First-principles data

Lu3Ni7B2 (P63/mmc) (r2SCAN structure) was studied in r²SCAN + Boltzmann transport with a constant mean free path (remark: this method missed its lab check), where its 295 K ordinary Hall coeff. (low field, B along a, − for electrons, + for holes) equals -3.46 ×10⁻¹⁰ m³/C, its ordinary weak-field Hall coefficient at 295 K with the field along the c axis (negative for electron-like carriers) equals -0.343 ×10⁻¹⁰ m³/C and its orientationally averaged weak-field ordinary Hall coefficient at 295 K equals -2.42 ×10⁻¹⁰ m³/C.

Within r²SCAN + Boltzmann transport with a constant relaxation time, B2 Co1 W2 (Immm, no. 71) (structure optimized with r2SCAN, axes chosen so that c > b > a) (remark: this method missed its lab check on Hall coefficients for a constant mean free path; the mean Hall coefficient's sign depends on the scattering that is assumed) is found to have a 295 K ordinary Hall coeff. (low field, B along a, − for electrons, + for holes) of 0.124 ×10⁻¹⁰ m³/C, an ordinary low-field Hall coefficient RH for B ∥ b at 295 K (negative for electrons) of -1.45 ×10⁻¹⁰ m³/C, an ordinary weak-field Hall coefficient at 295 K with the field along the c axis (negative for electron-like carriers) of 1.02 ×10⁻¹⁰ m³/C and an orientationally averaged weak-field ordinary Hall coefficient at 295 K of -0.103 ×10⁻¹⁰ m³/C.

NbBe12 (I4/mmm) (r2SCAN structure) was studied in LAK + Boltzmann transport with a constant mean free path (remark: the same calculation in r2SCAN missed its lab check), where its 295 K ordinary Hall coeff. (low field, B along a, − for electrons, + for holes) equals 3.74 ×10⁻¹⁰ m³/C, its ordinary weak-field Hall coefficient at 295 K with the field along the c axis (negative for electron-like carriers) equals 8.34 ×10⁻¹⁰ m³/C and its orientationally averaged weak-field ordinary Hall coefficient at 295 K equals 5.27 ×10⁻¹⁰ m³/C.

Within r²SCAN+SOC + Boltzmann transport with a constant mean free path, NiAs-type NbS (P6_3/mmc, no. 194) (crystal structure from r2SCAN) (remark: the same calculation in r2SCAN missed its lab check; the lattice has imaginary phonons at 295 K in one or more functionals) is found to have a 295 K ordinary Hall coeff. (low field, B along a, − for electrons, + for holes) of -1.96 ×10⁻¹⁰ m³/C, an ordinary weak-field Hall coefficient at 295 K with the field along the c axis (negative for electron-like carriers) of -0.372 ×10⁻¹⁰ m³/C and an orientationally averaged weak-field ordinary Hall coefficient at 295 K of -1.43 ×10⁻¹⁰ m³/C.

Nb2Se3 (P21/m) (r2SCAN structure, axes b < a < c) was studied in HSE06 + Boltzmann transport with a constant mean free path (remark: the same calculation in r2SCAN missed its lab check; a component's sign depends on the scattering that is assumed; so anisotropic that a polycrystal's value can lie far from the mean), where its orientationally averaged weak-field ordinary Hall coefficient at 295 K equals 1.59 ×10⁻¹⁰ m³/C.

cubic ReO3 (crystal structure from r2SCAN) was studied in LAK + Boltzmann transport with a constant relaxation time (remark: the same calculation in r2SCAN missed its lab check on Hall coefficients for a constant mean free path), where its ordinary low-field Hall coefficient RH at 295 K (negative for electrons) equals -2.49 ×10⁻¹⁰ m³/C.

beta-RhBi2 (structure optimized with r2SCAN, axes chosen so that c > b > a) was studied in HSE06 + Boltzmann transport with a constant relaxation time (remark: the same calculation in r2SCAN missed its lab check on Hall coefficients for a constant mean free path; without dispersion, so weakly bound layers or chains may lie too far apart; a component's sign depends on the scattering that is assumed), where its orientationally averaged weak-field ordinary Hall coefficient at 295 K equals 18.6 ×10⁻¹⁰ m³/C.

C1 Cl1 La2 (R-3m, no. 166) (crystal structure from r2SCAN) was studied in r²SCAN+SOC + Boltzmann transport with a constant mean free path (remark: the same calculation in r2SCAN missed its lab check; so anisotropic that a polycrystal's value can lie far from the mean), where its 295 K ordinary Hall coeff. (low field, B along a, − for electrons, + for holes) equals -2.93 ×10⁻¹⁰ m³/C, its ordinary weak-field Hall coefficient at 295 K with the field along the c axis (negative for electron-like carriers) equals -4.84 ×10⁻¹⁰ m³/C and its orientationally averaged weak-field ordinary Hall coefficient at 295 K equals -3.57 ×10⁻¹⁰ m³/C.

TaGa3 (I4/mmm) was studied in RPBE + Boltzmann transport with electron-phonon scattering (remark: the same calculation in r2SCAN missed its lab check on Hall coefficients for a constant mean free path), where its 295 K ordinary Hall coeff. (low field, B along a, − for electrons, + for holes) equals -18.0 ×10⁻¹⁰ m³/C, its ordinary weak-field Hall coefficient at 295 K with the field along the c axis (negative for electron-like carriers) equals 36.0 ×10⁻¹⁰ m³/C and its orientationally averaged weak-field ordinary Hall coefficient at 295 K equals 0.009 ×10⁻¹⁰ m³/C.

Ge3 Li1 Sr2 (Pnnm, no. 58) (r²SCAN geometry, c < a < b setting) was studied in LAK + Boltzmann transport with a constant mean free path (remark: the same calculation in r2SCAN missed its lab check; so anisotropic that a polycrystal's value can lie far from the mean; numerically unsure, as it hardly conducts in one direction), where its 295 K ordinary Hall coeff. (low field, B along a, − for electrons, + for holes) equals 2.24 ×10⁻¹⁰ m³/C, its ordinary low-field Hall coefficient RH for B ∥ b at 295 K (negative for electrons) equals 16.2 ×10⁻¹⁰ m³/C, its ordinary weak-field Hall coefficient at 295 K with the field along the c axis (negative for electron-like carriers) equals 32.2 ×10⁻¹⁰ m³/C and its orientationally averaged weak-field ordinary Hall coefficient at 295 K equals 16.9 ×10⁻¹⁰ m³/C.

Within r²SCAN + Boltzmann transport with a constant mean free path, Pt5 Se4 (P2_1/c, no. 14) (r2SCAN-relaxed structure, b < a < c) (remark: this method missed its lab check; the bands' parts of the mean Hall coefficient nearly cancel, so unequal scattering could change even its sign) is found to have an orientationally averaged weak-field ordinary Hall coefficient at 295 K of 2.67 ×10⁻¹⁰ m³/C.

B2 Ir2 Zn1 (I4/mmm, no. 139) (crystal structure from r2SCAN) was studied in r²SCAN+SOC + Boltzmann transport with a constant relaxation time (remark: the same calculation in r2SCAN missed its lab check on Hall coefficients for a constant mean free path; so anisotropic that a polycrystal's value can lie far from the mean), where its 295 K ordinary Hall coeff. (low field, B along a, − for electrons, + for holes) equals 48.9 ×10⁻¹⁰ m³/C, its ordinary weak-field Hall coefficient at 295 K with the field along the c axis (negative for electron-like carriers) equals 2.14 ×10⁻¹⁰ m³/C and its orientationally averaged weak-field ordinary Hall coefficient at 295 K equals 33.3 ×10⁻¹⁰ m³/C.

Within HSE06 + Boltzmann transport with a constant mean free path, Na2CdPb (F-43m) (r2SCAN structure) (remark: the same calculation in r2SCAN missed its lab check) is found to have an ordinary low-field Hall coefficient RH at 295 K (negative for electrons) of -23.4 ×10⁻¹⁰ m³/C.

Within r²SCAN+SOC + Boltzmann transport with a constant mean free path, Ru1 Ta1 Te4 (Pmn2_1, no. 31) (structure optimized with r2SCAN, axes chosen so that c > b > a) (remark: the same calculation in r2SCAN missed its lab check; without dispersion, so weakly bound layers or chains may lie too far apart; a component's sign depends on the scattering that is assumed; so anisotropic that a polycrystal's value can lie far from the mean) is found to have a 295 K ordinary Hall coeff. (low field, B along a, − for electrons, + for holes) of 36.8 ×10⁻¹⁰ m³/C, an ordinary low-field Hall coefficient RH for B ∥ b at 295 K (negative for electrons) of 3.96 ×10⁻¹⁰ m³/C, an ordinary weak-field Hall coefficient at 295 K with the field along the c axis (negative for electron-like carriers) of 6.42 ×10⁻¹⁰ m³/C and an orientationally averaged weak-field ordinary Hall coefficient at 295 K of 15.7 ×10⁻¹⁰ m³/C.

I1 Pd1 Te1 (P4_2/mmc, no. 131) (crystal structure from r2SCAN) was studied in HSE06 + Boltzmann transport with a constant relaxation time (remark: the same calculation in r2SCAN missed its lab check on Hall coefficients for a constant mean free path; without dispersion, so weakly bound layers or chains may lie too far apart; so anisotropic that a polycrystal's value can lie far from the mean; numerically unsure, as it hardly conducts in one direction), where its 295 K ordinary Hall coeff. (low field, B along a, − for electrons, + for holes) equals -1.96 ×10⁻¹⁰ m³/C, its ordinary weak-field Hall coefficient at 295 K with the field along the c axis (negative for electron-like carriers) equals -297 ×10⁻¹⁰ m³/C and its orientationally averaged weak-field ordinary Hall coefficient at 295 K equals -100 ×10⁻¹⁰ m³/C.

Within PBEsol + Boltzmann transport with a constant mean free path, As1 Cd4 Cu7 (Pnnm, no. 58) (r²SCAN geometry, c < a < b setting) (remark: the same calculation in r2SCAN missed its lab check; a component's sign depends on the scattering that is assumed) is found to have a 295 K ordinary Hall coeff. (low field, B along a, − for electrons, + for holes) of 0.946 ×10⁻¹⁰ m³/C, an ordinary low-field Hall coefficient RH for B ∥ b at 295 K (negative for electrons) of 0.379 ×10⁻¹⁰ m³/C, an ordinary weak-field Hall coefficient at 295 K with the field along the c axis (negative for electron-like carriers) of 2.31 ×10⁻¹⁰ m³/C and an orientationally averaged weak-field ordinary Hall coefficient at 295 K of 1.21 ×10⁻¹⁰ m³/C.

Within RPBE + Boltzmann transport with electron-phonon scattering, CsCl-type LuHg (Pm-3m, no. 221) (remark: the same calculation in r2SCAN missed its lab check on Hall coefficients for a constant mean free path) is found to have an ordinary low-field Hall coefficient RH at 295 K (negative for electrons) of 1.06 ×10⁻¹⁰ m³/C and a lattice-scattering-limited Hall mobility at 295 K of 5.6 cm2/V·s.

Within r²SCAN + Boltzmann transport with a constant relaxation time, CrB-type HfAl (at the r2SCAN equilibrium geometry, lattice constants ordered a < c < b) (remark: this method missed its lab check on Hall coefficients for a constant mean free path; so anisotropic that a polycrystal's value can lie far from the mean) is found to have a 295 K ordinary Hall coeff. (low field, B along a, − for electrons, + for holes) of 10.7 ×10⁻¹⁰ m³/C, an ordinary low-field Hall coefficient RH for B ∥ b at 295 K (negative for electrons) of 0.744 ×10⁻¹⁰ m³/C, an ordinary weak-field Hall coefficient at 295 K with the field along the c axis (negative for electron-like carriers) of 0.999 ×10⁻¹⁰ m³/C and an orientationally averaged weak-field ordinary Hall coefficient at 295 K of 4.16 ×10⁻¹⁰ m³/C.

BaRh2P2 (I4/mmm) (r2SCAN structure) was studied in r²SCAN+SOC + Boltzmann transport with a constant relaxation time (remark: the same calculation in r2SCAN missed its lab check on Hall coefficients for a constant mean free path; a component's sign depends on the scattering that is assumed), where its 295 K ordinary Hall coeff. (low field, B along a, − for electrons, + for holes) equals -0.242 ×10⁻¹⁰ m³/C, its ordinary weak-field Hall coefficient at 295 K with the field along the c axis (negative for electron-like carriers) equals 0.005 ×10⁻¹⁰ m³/C and its orientationally averaged weak-field ordinary Hall coefficient at 295 K equals -0.160 ×10⁻¹⁰ m³/C.

Within HSE06 + Boltzmann transport with a constant relaxation time, Rh3 W1 (P6_3/mmc, no. 194) (crystal structure from r2SCAN) (remark: the same calculation in r2SCAN missed its lab check on Hall coefficients for a constant mean free path) is found to have a 295 K ordinary Hall coeff. (low field, B along a, − for electrons, + for holes) of 3.67 ×10⁻¹⁰ m³/C, an ordinary weak-field Hall coefficient at 295 K with the field along the c axis (negative for electron-like carriers) of 10.2 ×10⁻¹⁰ m³/C and an orientationally averaged weak-field ordinary Hall coefficient at 295 K of 5.86 ×10⁻¹⁰ m³/C.

Within LAK + Boltzmann transport with a constant relaxation time, La10 O3 Si8 (P6/mmm, no. 191) (crystal structure from r2SCAN) (remark: the same calculation in r2SCAN missed its lab check on Hall coefficients for a constant mean free path) is found to have a 295 K ordinary Hall coeff. (low field, B along a, − for electrons, + for holes) of -0.594 ×10⁻¹⁰ m³/C, an ordinary weak-field Hall coefficient at 295 K with the field along the c axis (negative for electron-like carriers) of -6.44 ×10⁻¹⁰ m³/C and an orientationally averaged weak-field ordinary Hall coefficient at 295 K of -2.54 ×10⁻¹⁰ m³/C.

Within PBEsol + Boltzmann transport with a constant relaxation time, Nb5Te4 (I4/m) (r2SCAN structure) (remark: the same calculation in r2SCAN missed its lab check on Hall coefficients for a constant mean free path; the mean Hall coefficient's sign depends on the scattering that is assumed) is found to have a 295 K ordinary Hall coeff. (low field, B along a, − for electrons, + for holes) of -2.99 ×10⁻¹⁰ m³/C, an ordinary weak-field Hall coefficient at 295 K with the field along the c axis (negative for electron-like carriers) of -4.09 ×10⁻¹⁰ m³/C and an orientationally averaged weak-field ordinary Hall coefficient at 295 K of -3.36 ×10⁻¹⁰ m³/C.

Ir3 V1 (Pm-3m, no. 221) (crystal structure from r2SCAN) was studied in HSE06 + Boltzmann transport with a constant mean free path (remark: the same calculation in r2SCAN missed its lab check), where its ordinary low-field Hall coefficient RH at 295 K (negative for electrons) equals -0.391 ×10⁻¹⁰ m³/C.

Within HSE06 + Boltzmann transport with a constant relaxation time, ZrSiTe (P4/nmm) (r2SCAN structure) (remark: the same calculation in r2SCAN missed its lab check on Hall coefficients for a constant mean free path; without dispersion, so weakly bound layers or chains may lie too far apart; so anisotropic that a polycrystal's value can lie far from the mean) is found to have a 295 K ordinary Hall coeff. (low field, B along a, − for electrons, + for holes) of -5.71 ×10⁻¹⁰ m³/C, an ordinary weak-field Hall coefficient at 295 K with the field along the c axis (negative for electron-like carriers) of 1.10 ×10⁻¹⁰ m³/C and an orientationally averaged weak-field ordinary Hall coefficient at 295 K of -3.44 ×10⁻¹⁰ m³/C.

La1 Rh3 (P6_3/mmc, no. 194) (crystal structure from r2SCAN) was studied in LAK + Boltzmann transport with a constant relaxation time (remark: the same calculation in r2SCAN missed its lab check on Hall coefficients for a constant mean free path), where its 295 K ordinary Hall coeff. (low field, B along a, − for electrons, + for holes) equals -2.21 ×10⁻¹⁰ m³/C, its ordinary weak-field Hall coefficient at 295 K with the field along the c axis (negative for electron-like carriers) equals 1.50 ×10⁻¹⁰ m³/C and its orientationally averaged weak-field ordinary Hall coefficient at 295 K equals -0.975 ×10⁻¹⁰ m³/C.

Within r²SCAN+SOC + Boltzmann transport with a constant relaxation time, YAgSi (P-62m) (r2SCAN structure) (remark: the same calculation in r2SCAN missed its lab check on Hall coefficients for a constant mean free path; so anisotropic that a polycrystal's value can lie far from the mean) is found to have a 295 K ordinary Hall coeff. (low field, B along a, − for electrons, + for holes) of -55.6 ×10⁻¹⁰ m³/C, an ordinary weak-field Hall coefficient at 295 K with the field along the c axis (negative for electron-like carriers) of 82.4 ×10⁻¹⁰ m³/C and an orientationally averaged weak-field ordinary Hall coefficient at 295 K of -9.61 ×10⁻¹⁰ m³/C.

Within r²SCAN+SOC + Boltzmann transport with a constant mean free path, Ga9 Ni13 (C2/m, no. 12) (r2SCAN-relaxed structure, b < c < a) (remark: the same calculation in r2SCAN missed its lab check) is found to have an orientationally averaged weak-field ordinary Hall coefficient at 295 K of -0.473 ×10⁻¹⁰ m³/C.

α-Ti (P63/mmc) was studied in PBEsol + Boltzmann transport with electron-phonon scattering (remark: the same calculation in r2SCAN missed its lab check on Hall coefficients for a constant mean free path; the lattice has imaginary phonons at 295 K in one or more functionals), where its 295 K ordinary Hall coeff. (low field, B along a, − for electrons, + for holes) equals -0.900 ×10⁻¹⁰ m³/C, its ordinary weak-field Hall coefficient at 295 K with the field along the c axis (negative for electron-like carriers) equals 1.68 ×10⁻¹⁰ m³/C and its orientationally averaged weak-field ordinary Hall coefficient at 295 K equals -0.040 ×10⁻¹⁰ m³/C.

monoclinic TaTe2 (C2/m, no. 12) (r2SCAN-relaxed structure, b < c < a) was studied in PBEsol + Boltzmann transport with a constant mean free path (remark: the same calculation in r2SCAN missed its lab check; without dispersion, so weakly bound layers or chains may lie too far apart; so anisotropic that a polycrystal's value can lie far from the mean), where its orientationally averaged weak-field ordinary Hall coefficient at 295 K equals -3.68 ×10⁻¹⁰ m³/C.

Within r²SCAN+SOC + Boltzmann transport with a constant relaxation time, LaIr3 (R-3m) (r2SCAN structure) (remark: the same calculation in r2SCAN missed its lab check on Hall coefficients for a constant mean free path) is found to have a 295 K ordinary Hall coeff. (low field, B along a, − for electrons, + for holes) of 5.46 ×10⁻¹⁰ m³/C, an ordinary weak-field Hall coefficient at 295 K with the field along the c axis (negative for electron-like carriers) of 1.98 ×10⁻¹⁰ m³/C and an orientationally averaged weak-field ordinary Hall coefficient at 295 K of 4.30 ×10⁻¹⁰ m³/C.

Mg3 Ru2 (P4_132, no. 213) (crystal structure from r2SCAN) was studied in r²SCAN+SOC + Boltzmann transport with a constant mean free path (remark: the same calculation in r2SCAN missed its lab check; the mean Hall coefficient's sign depends on the scattering that is assumed), where its ordinary low-field Hall coefficient RH at 295 K (negative for electrons) equals 2.64 ×10⁻¹⁰ m³/C.

Cu1 Sb3 Ti5 (P6_3/mcm, no. 193) (crystal structure from r2SCAN) was studied in HSE06 + Boltzmann transport with a constant mean free path (remark: the same calculation in r2SCAN missed its lab check; so anisotropic that a polycrystal's value can lie far from the mean), where its 295 K ordinary Hall coeff. (low field, B along a, − for electrons, + for holes) equals 5.91 ×10⁻¹⁰ m³/C, its ordinary weak-field Hall coefficient at 295 K with the field along the c axis (negative for electron-like carriers) equals -9.66 ×10⁻¹⁰ m³/C and its orientationally averaged weak-field ordinary Hall coefficient at 295 K equals 0.717 ×10⁻¹⁰ m³/C.